Calculated properties

* SrNi₄As₂ (space group No. 136): r2SCAN+rVV10 net magnetic moment μ 0.0 μ_B/atom